Simulation summary

transition-state theory on optB88-vdW//r2SCAN+rVV10 predicts that (dimethylamino)trimethylsilane adsorbed on amorphous HfO2 with 6.7 OH per nm² (1.19 nm² cell, gas at 10 Pa) (remark: not checked against measurements; one patch of a glass that a learned potential made) has a log10 θeq of the intact molecule at 250 °C, neglecting reactions of -4.9.

PBE0-D3(BJ)//ωB97X-D3(BJ) predicts that Cu(acac)2 + AlH3 → CuH(acac) + AlH2(acac) (ligand exchange, gas phase) (acac: acetylacetonate) (remark: not checked against measurements; a far lower saddle may exist) has a transition-state enthalpy at 298 K (relative to the separated reactants, doublet path, step 1 of 2) of -106.2 kJ/mol.

r2SCAN-D4//ωB97X-D3(BJ) gives the gas-phase dissociation MoOCl(OEt) → MoOCl + OEt (remark: not checked against measurements; a structure keeps a stray imaginary mode) a bond dissociation energy at 0 K of 4.01 eV.

ωB97X-D3(BJ) gives gaseous SiH(OH)⁺ (doublet, cation of: hydrido(hydroxo)silicon) a harmonic normal-mode frequency no. 1 of 6 counted from the lowest of 532 cm-1, a harmonic normal-mode frequency no. 2 of 6 counted from the lowest of 581 cm-1, a harmonic normal-mode frequency no. 3 of 6 counted from the lowest of 717 cm-1, a harmonic normal-mode frequency no. 4 of 6 counted from the lowest of 1081 cm-1, a harmonic normal-mode frequency no. 5 of 6 counted from the lowest of 2094 cm-1 and a harmonic normal-mode frequency no. 6 of 6 counted from the lowest of 3825 cm-1.

DFT (PBEsol) predicts that tin replacing tantalum at the pure screw (1/2)⟨111⟩ dislocation in cubic tantalum metal (Ta) (Im-3m) (Burgers vector b = 1/2⟨111⟩, ξ = ⟨111⟩, linear defect density of 1 per 8.5 Å) has a dNN(Sn) in the bulk of 2.88 Å and a Löwdin atomic charge on Sn (bulk) of -0.32 e.

ωB97M-V//ωB97X-D3(BJ) gives gas-phase negative ion formation via e⁻ + ZrHCl3 → ZrCl3⁻ + H (remark: not checked against measurements; a ground state's spin is unsure) a 0 K thermochemical limit for the reaction of 1.49 eV.

B2GP-PLYP-D3(BJ)//ωB97X-D3(BJ) gives the gas-phase dissociation AlCl2(NHMe) → AlCl(NHMe) + Cl (remark: not checked against measurements) a bond dissociation energy at 0 K of 5.04 eV.

DFT-LDA predicts that Sc-substituted wurtzite AlN (20.8% cation-site substitution) (cell and ions relaxed to zero stress, one Al38Sc10N48 SQS cell, single ferroelectric domain) has a piezoelectric strain constant d33 of 14.7 pm/V, a piezoelectric strain constant d31 of -5.6 pm/V, a piezoelectric strain constant d15 of -3.1 pm/V and an effective d33,f of a film clamped by its substrate, along c of 8.88 pm/V.